Calculated properties

- C11H16BrN [P21]: DFT-HSE06 theoretical minimum direct band gap 5.02 eV, theoretical energy gap including spin-orbit interaction 4.90 eV
- Cu3 Pt1 Y3 [Imm2]: DFT-r2SCAN K0 82 GPa
- C6H14ClGdN10O7 [P-1]: r2SCAN+rVV10 average atomic basin volume of gadolinium from Bader analysis 13.8 Å^3, average atomic basin volume of carbon from Bader analysis 6.0 Å^3, average atomic basin volume of oxygen from Bader analysis 16.0 Å^3, average atomic basin volume of nitrogen from Bader analysis 13.3 Å^3, average atomic basin volume of hydrogen from Bader analysis 3.4 Å^3, average atomic basin volume of chlorine from Bader analysis 33.0 Å^3
- Ru1 Si1 Sr1 [P4/nmm]: DFT-r2SCAN 4d orbital population per Ru atom (occupied states) 7.7, occupied Ru 4d band centre relative to EF -2.49 eV, 3p orbital population per Si atom (occupied states) 3.0, occupied Si 3p band centre relative to EF -3.10 eV
- Ir2 Zn1 Zr3 [P4/mmm]: DFT-r2SCAN 450 nm reflectance 44 %, 550 nm reflectance 56 %, 633 nm reflectance 60 %, 650 nm reflectance 60 %
- C10H14B2Cl4MnN2O4 [P-1]: r2SCAN+rVV10 electron band mass 4.10 m_0
- Cl6 Cr1 In1 [C2]: r2SCAN+U+rVV10 hole mass 6° off the ab-plane normal 10 m_0, effective mass of holes in the b direction 11 m_0, effective hole mass along a direction 6° from the a axis 20 m_0
- Rb3NiO3 [C2/m]: r2SCAN+U conduction-band effective mass along b 21 m_0, me* along a 37 m_0
- As2 C1 V2 [R-3m]: r2SCAN+rVV10 closest V–C contact distance 2.03 angstrom, closest V–As contact distance 2.59 angstrom
- Cr2ZrO8 [Pmn21]: r2SCAN with spin–orbit coupling Eg (r2SCAN+SOC) 2.60 eV
- Rb3Sr2UTe6 [C2/m]: r2SCAN+rVV10 closest U–Te contact distance 3.02 angstrom, closest Sr–Te contact distance 3.31 angstrom, closest Rb–Te contact distance 3.58 angstrom
- N1 O5 Pu1 [Imm2]: r2SCAN+rVV10 volume per atom 14.0 Å³/atom
- ordered MgI1.5Br0.5 [C2/m]: DFT-HSE06 theoretical minimum direct band gap 4.53 eV, theoretical energy gap including spin-orbit interaction 4.11 eV, theoretical minimum direct band gap with spin-orbit coupling 4.27 eV
- Ac1 Cl1 F1 I1 [R3m]: r2SCAN+rVV10 electron effective mass mn* (density of states) 0.75 m_0, conduction-band effective DOS at room temperature 1.6e+19 per cm³, energy distance from the lowest conduction band to the next 1.34 eV, hole effective mass mh* 1.8 m_0, hole density-of-states effective mass 4.5 m_0, effective density of states at the valence band edge at room temperature 2.4e+20 per cm³
- Sr2LaTe3 [P-3m1]: r2SCAN+rVV10 11 component of the elastic stiffness tensor in Voigt notation 75.6 GPa, 12 component of the elastic stiffness tensor in Voigt notation 21.8 GPa, 13 component of the elastic stiffness tensor in Voigt notation 33.0 GPa, 33 component of the elastic stiffness tensor in Voigt notation 65.9 GPa, 44 component of the elastic stiffness tensor in Voigt notation 38.4 GPa, 14 component of the elastic stiffness tensor in Voigt notation 16.7 GPa
- C1 Ca2 Co2 Ge1 [Immm]: DFT-r2SCAN heat of formation -0.30 eV/atom